DFT results

compound; symmetry; case; theory; result
baddeleyite-type hafnium dioxide; -; Lu_Hf-F_O complex, charge +1, spin 1/2, on the O site with 3 Hf at a mean 2.08 Å, about C1 symmetry, nucleus: Hf with 7 O at 2.04 to 2.26 Å, 3.51 Å from the atom with the most spin; HSE06; "N↑ − N↓ in the atom's Voronoi cell -0.003 electrons; integrated d spin density inside the atomic PAW sphere -0.003 electrons"
3C-SiC; F-43m; W on Si's site, 3C polytype, charge 0, spin 1, about Td symmetry, nucleus: C with 4 Si at 1.89 Å, 3.61 Å from the atom with the most spin, mean of 12 alike; r2SCAN on HSE06 geometries; N↑ − N↓ in the atom's Voronoi cell 0.001 electrons